| Compound | Space group | Case | Theory | Remark | Result | observed |
|---|---|---|---|---|---|---|
| GaH₂F | P4/mmm | - | SCAN | - | electronic DOS in a window of about ±0.2 eV centered on the Fermi energy 0.051 states/eV per atom | - |
| AlBAs2 | Pmma | - | SCAN | doubtful | electronic DOS in a window of about ±0.2 eV centered on the Fermi energy 0.036 states/eV per atom | - |
| Si₂CGe | Cm | -1% biaxial strain in the (001) plane | GFN1-xTB (tight binding) | - | electronic DOS in a window of about ±0.2 eV centered on the Fermi energy 0.346 states/eV per atom; strain energy Es 1.135 meV/atom; mean in-plane stress σ∥ (positive = tensile) -1.139 GPa | - |
| fluorite-type lutetium dihydride | - | +1% biaxial strain in the (111) plane | WC | - | electronic DOS in a window of about ±0.2 eV centered on the Fermi energy 0.195 states/eV per atom; Fermi-surface average of vF 7.116 10⁵ m/s | - |
| HgSnBi₂ | R3m | - | r²SCAN+rVV10 | - | electronic DOS in a window of about ±0.2 eV centered on the Fermi energy 0.222 states/eV per atom; Fermi-surface average of vF 5.495 10⁵ m/s | - |
| ordered MnSe₀.₅Te₀.₅ | P4/mmm | - | MS2 | not the ground state | electronic DOS in a window of about ±0.2 eV centered on the Fermi energy 0.297 states/eV per atom; Fermi-surface average of vF 5.328 10⁵ m/s; spin polarization near the Fermi level 15.96 %; highest spin magnetic moment among all atomic sites 4.327 Bohr magnetons | - |
| WCrTe₄ | P6̄m2 | - | LDA | - | electronic DOS in a window of about ±0.2 eV centered on the Fermi energy 0.552 states/eV per atom; spin polarization near the Fermi level 34.75 %; highest spin magnetic moment among all atomic sites 1.941 Bohr magnetons | - |
| MnZn3 | Cmmm | on the lattice of MnCu3 | PBEsol | - | electronic DOS in a window of about ±0.2 eV centered on the Fermi energy 0.621 states/eV per atom; Fermi-surface average of vF 3.469 10⁵ m/s; spin polarization near the Fermi level -13.91 %; highest spin magnetic moment among all atomic sites 2.110 Bohr magnetons | unstrained MnZn3 (α): ordered moment = 2.5 μB (for Mn, neutron diffraction) |
| YReOs2Si2 | Cmmm | - | LDA | doubtful | electronic DOS in a window of about ±0.2 eV centered on the Fermi energy 0.728 states/eV per atom | - |
| LaY | P-6m2 | - | SCAN | - | electronic DOS in a window of about ±0.2 eV centered on the Fermi energy 1.917 states/eV per atom; Fermi-surface average of vF 2.633 10⁵ m/s | - |
| SnS (tin monosulfide) | P6₃/mmc | - | RPBE | - | electronic DOS in a window of about ±0.2 eV centered on the Fermi energy 0.078 states/eV per atom | - |
| WZrS₄ | - | ultrathin sheet, +1% uniaxial strain in its plane, at right angles to a shortest lattice vector, other dimensions held | PBE | - | electronic DOS in a window of about ±0.2 eV centered on the Fermi energy 0.576 states/eV per atom; strain energy Es 0.795 meV/atom; σ2D (uniaxial, tensile positive) 0.952 N/m | - |